Simulation summary

r2SCAN+rVV10 gives the (100) surface of monoclinic GaAlO3 (C2/m) a surface energy of 1.03 J/m².